DFT results

SrAl2ZrO6 (I-42m)
functional: AM05
theoretical band gap: 2.81 eV

ZrPt2NiGe4 (Pm)
functional: RPBE
remark: doubtful: it includes the strain energy of another functional's geometry
energy of formation: -0.36 eV/atom

Li3FeN2 (lithium iron nitride) (Ibam), -1% uniaxial strain along [010]
functional: GGA-PBEsol
net moment: 0.11 μB/atom

CoPtNi2 (Cmmm)
functional: GGA-PBEsol
net moment: 0.83 μB/atom

MgCdHF3 (Cmcm), +1.5% biaxial strain in the (001) plane
functional: GGA-PBEsol
lattice constant a: 7.031 Å
lattice constant b: 6.579 Å
lattice constant c: 6.556 Å
density: 4.266 g/cm³
mean distance to the nearest neighbour: 1.914 Å
shortest distance from H to its first shell of neighbours: 1.793 Å

RuCoAl2 (P4/mmm)
functional: GGA-PBEsol
remark: without LO-TO splitting
top optical phonon: 386 cm-1

InGa2AlP4 (Pm)
functional: GGA-PBE
shortest distance from Ga to its first shell of neighbours: 2.351 Å
longest distance from Ga to its first shell of neighbours: 2.422 Å

LiNi6Sn4 (R-3m)
functional: GGA-PBE
volume: 15.0 Å³/atom